Calculated properties

DFT-PBEsol predicts that Ga substituting for Zn (site 1 of 2) in Cu13Zn3 (space group P-6m2) (1 in 9) has a density of states within about 0.4 eV of the Fermi energy of 0.290 states/eV per atom.

DFT-r2SCAN gives tetragonal ScPd5Ag2 (space group #139) a volume per atom of 15.9 A^3/atom.

PET-MAD-S 1.6 (machine-learned potential) gives tetragonal TaRuCu2 (space group #139) (remark: without LO-TO splitting) a highest phonon wavenumber at q = 0 (without LO–TO splitting) of 236 cm-1.

DFT-HSE06 gives a barium dopant on a potassium site (BaK) (site 2 of 3) in rhombohedral K5F4Cl (space group #166) (sublattice concentration 1/15) (remark: doubtful: the run may have ended in a false, metastable or unconverged electronic or spin state) a calculated widest band gap in the vicinity of the Fermi level of 5.942 eV.

HISS predicts that the (001) surface of orthorhombic Au5Ag6Ga (space group #71) (17.9 Å thin film) has a work function Φ of 4.48 eV.

mBEEF gives neutral scandium on the chromium site (ScCr) in rhombohedral ScCrS3 (space group #148) (vs. pure elements, 30 atoms/cell) (remark: doubtful: it includes the strain energy of another functional's geometry) a formation enthalpy of -2.71 eV.

DFT-PBEsol predicts that neutral copper in an interstitial position (Cu(i)) in tetragonal Rb3AlF6 (space group #87) (vs. pure elements, 30 atoms/cell) has a formation enthalpy of 4.57 eV.

DFT-HSE06 predicts that the (100) surface of BaRh2GaAs (space group I4mm) (4.2 Å film) (remark: doubtful: it includes the strain energy of another functional's geometry) has a specific surface energy of 1.12 J m-2.

DFT-r2SCAN predicts that the (110) surface of tetragonal V3CoNi2 (space group #123) (7.1 Å thin film) has a specific surface energy of 2.95 J m-2.

DFT-PBEsol gives orthorhombic ordered Ba1.5Sr0.5Au3 (space group #38) a calculated bandgap energy of 0.00 eV.

DFT-PBEsol predicts that tetragonal Cu2SiSe4 (space group #121) has a density of states within about 0.2 eV of the Fermi energy of 0.727 states/eV per atom, a G_Hill of 13.06 GPa, a Young's modulus E in the Hill approximation of 35.54 GPa, a second-order elastic constant C11 of 46.75 GPa, a second-order elastic constant C12 of 33.24 GPa and a second-order elastic constant C13 of 43.16 GPa.

DFT-PBEsol gives the (100) surface of tetragonal AgCuSb (space group #139) (6.3 Å thin film) a specific surface energy of 0.84 J m-2.

DFT-r2SCAN predicts that CsK2CdF5 (space group Immm) has an incompressibility of 40 GPa.

DFT-PBEsol predicts that a neutral palladium-site vacancy (VPd) in rhombohedral LaPdAg2In4 (space group #166) (cell size N_atoms = 32) has a density of states within about 0.4 eV of the Fermi energy of 0.433 states/eV per atom.

MACE-MPA-0 (machine-learned potential) gives trigonal Ru3Rh2Co5 (space group #156) an incompressibility of 234 GPa.

DFT-r2SCAN gives a silicon dopant on a gallium site (SiGa) in tetragonal MnPdNiGa (space group #119) (12.5% Si doping) a cell length a of 3.917 angstrom, a c-axis lattice parameter of 6.912 angstrom, an average distance from the dopant site to its 12 nearest neighbors of 2.635 angstrom and a relative change in volume per atom of -0.509 %.

DFT (LDA) gives the (11-20) surface of layered LiRhO2 (space group R-3m) (9.1 Å film) a work function Φ of 4.70 eV.

r2SCAN+rVV10 gives Ba2Cu2HfS5 (space group C2/m) a calculated bandgap energy of 0.35 eV.

DFT-r2SCAN predicts that a tin dopant on an indium site (SnIn) in tetragonal TiIrRhIn (space group #119) (sublattice concentration 1/8) has an energy of substitution of -0.04 eV.

DFT-r2SCAN predicts that a sulfur dopant on a tellurium site (STe) (site 1 of 2) in monoclinic ordered PbSe0.625Te0.375 (space group #12) (sublattice concentration 1/9) has a cell length a of 7.704 angstrom, a cell length b of 4.445 angstrom, a c-axis lattice parameter of 29.14 angstrom, an average distance from the dopant site to its 6 nearest neighbors of 3.063 angstrom and a relative change in volume per atom of -1.051 %.

DFT-PBEsol gives MgZnSc4Se8 (space group F-43m) a me* of 0.25 m₀.

DFT-PBEsol gives TmRe2 (space group P63/mmc) a cell length a of 5.335 angstrom and a c-axis lattice parameter of 8.639 angstrom. When it is measured, a = 5.359, c = 8.761 Å (MgZn2 type (C14)).

DFT-r2SCAN gives a tin dopant on a magnesium site (SnMg) (14-fold site) in rhombohedral Mg4Rh2AuCu (space group #166) (sublattice concentration 1/16) (remark: doubtful) an energy of substitution of -0.10 eV.

DFT-HSE06 gives B substituting for P (9-fold site) in Mn3Ru3ZnP4 (space group P-6m2) (1 in 12) a net spin magnetisation per cell of 31 μB and a max. atomic spin moment ms of 3.678 μB.

DFT-PBEsol gives a neutral oxygen-site vacancy (VO) (site 1 of 5) in rhombohedral Sc2Zn2O5 (space group #160) (vs. pure elements, 36 atoms/cell) a formation enthalpy of 5.91 eV.

BLYP predicts that a silicon dopant on a bismuth site (SiBi) in hexagonal Sc6MnBi2 (space group #189) (25% Si doping) has a density of states within about 0.4 eV of the Fermi energy of 0.912 states/eV per atom, a spin polarization near the Fermi level of -5.08 %, a net spin magnetisation per cell of 1.139 μB and a max. atomic spin moment ms of 1.934 μB.

AM05 gives the (10-10) surface of trigonal Sr2Ni3 (space group #164) (14.0 Å thin film) a work function Φ of 1.88 eV.

DFT-HSE06 predicts that a neutral F vacancy in PbB2O3F2 (space group P31m) (24-atom cell) has a calculated widest band gap in the vicinity of the Fermi level of 4.606 eV, a calculated HOMO-LUMO gap of 0.781 eV, a net spin magnetisation per cell of 1 μB and a max. atomic spin moment ms of 0.086 μB.

PET-MAD-S 1.6+D3(BJ) (machine-learned potential) predicts that orthorhombic Li2ZrO3 (space group #65) has a volume per atom of 10.6 A^3/atom.

r2SCAN+SOC predicts that the (110) surface of tetragonal Y5Pd4Ga (space group #123) (9.8 Å thin film) (remark: doubtful: it includes the strain energy of another functional's geometry) has a specific surface energy of 1.12 J m-2.

DFT-PBEsol predicts that the (100) surface of BaAg2Zn2 (space group I4/mmm) (4.7 Å film) has a work function Φ of 3.29 eV.

DFT-HSE06 predicts that a phosphorus dopant on an antimony site (PSb) in rhombohedral ordered LaAs0.5Sb0.5 (space group #166) (sublattice concentration 1/7) (remark: doubtful: it includes the strain energy of another functional's geometry) has an energy of substitution of -0.35 eV.